DFT results

HSE gives Al_{Ti} in anatase TiO2 (spin-1/2 center with charge 0, near-Cs symmetry) (remark: a lower, rearranged state exists) a net spin on all the Al atoms of -0.01 electrons, a net spin on all the O atoms of 1.05 electrons and a net spin on all the Ti atoms of -0.04 electrons.

DD-PBE0 on HSE06 geometries gives an O_{N}-V_{Al} pair in wurtzite AlN (space group P63mc) (charge state -1, total spin 1/2, approximate point group C1) a net spin on all the Al atoms of 0.01 electrons, a net spin on all the N atoms of 0.99 electrons and a net spin on all the O atoms of 0.00 electrons.

PBEsol on HSE06 geometries predicts that Zr_{Al} in alpha-Al2O3 (charge state 0, total spin 1/2, approximate point group C1) has a net spin on all the Al atoms of 0.05 electrons, a net spin on all the O atoms of 0.29 electrons and a net spin on all the Zr atoms of 0.66 electrons.

HSE predicts that an Al_{Si}-Ge_{Si} pair in alpha-quartz SiO2 (charge state 0, total spin 1/2, approximate point group C1) (remark: HSE06, which gave the structure, may spread the hole too far) has a net spin on all the Al atoms of -0.01 electrons, a net spin on all the Ge atoms of -0.01 electrons, a net spin on all the O atoms of 1.02 electrons and a net spin on all the Si atoms of 0.00 electrons.

DD-PBE0 on HSE06 geometries gives an Al_{Si}-H_{i} pair in β-Si3N4 (spin-1/2 center with charge -1, near-Cs symmetry) (remark: this charge is never the stable one) a net spin on all the Al atoms of 0.00 electrons, a net spin on all the H atoms of 0.80 electrons, a net spin on all the N atoms of 0.20 electrons and a net spin on all the Si atoms of 0.00 electrons.

r²SCAN on HSE06 geometries predicts that an Al_{Ga}-O_{i} pair in InGaZnO4 (space group P2/m) (Ga/Zn order: rows, defect charge: +1, electron spin S: 1/2, approx. point group: Cs) has a net spin on all the Al atoms of 0.00 electrons, a net spin on all the Ga atoms of 0.00 electrons, a net spin on all the In atoms of 0.01 electrons, a net spin on all the O atoms of 0.99 electrons and a net spin on all the Zn atoms of 0.00 electrons.

PBEsol on HSE06 geometries gives an Al_{Ga}-O_{i} pair in β-Ga2O3 (space group C2/m) (charge state -1, total spin 1/2, Ga site with CN = 6 (avg. Ga–O 2.00 Å), point group ≈ C1) (remark: this charge is never the stable one) a net spin on all the Al atoms of 0.00 electrons, a net spin on all the Ga atoms of -0.02 electrons and a net spin on all the O atoms of 1.02 electrons.

PBEsol on HSE06 geometries gives an Al_{Si}-Cr_{i} pair in diamond cubic Si (S = 5/2 center, net charge 0, symmetry ~C3v) a net spin on all the Al atoms of 0.11 electrons, a net spin on all the Cr atoms of 3.25 electrons and a net spin on all the Si atoms of 1.64 electrons.

HSE gives Al on Si's site in HfSiO4 (space group I41/amd) (charge +1, spin 1, about C2 symmetry) (remark: a lower, rearranged state exists) a net spin on all the Al atoms of -0.01 electrons, a net spin on all the Hf atoms of -0.04 electrons, a net spin on all the O atoms of 2.05 electrons and a net spin on all the Si atoms of -0.01 electrons.